When monoclinic Ag₃As₂FeO₈ (C2/m) is calculated with r²SCAN+U, the me* is 0.37 mₑ.
We ran r²SCAN+rVV10 on monoclinic Cs₂FH₂ (C2/m) and found that its me* is 0.60 mₑ.
When cubic F₆SnZr (Fm3̄m) is calculated with r2SCAN, the me* is 1.60 mₑ.
When hexagonal N₃Sr₃Ta (P6₃/m) is calculated with r2SCAN, the me* is 1.50 mₑ.